Calculated properties

## Ir2Si (space group R-3m)
DFT-r2SCAN results
density: 15.45 g/cm³
energy above competing phases: 376 meV/atom
cohesive energy: 6.50 eV/atom
states at Fermi level: 0.82 per eV per atom
experiment: Ir2Si (Pnma): density = 17.066 g/cm³ (X-ray)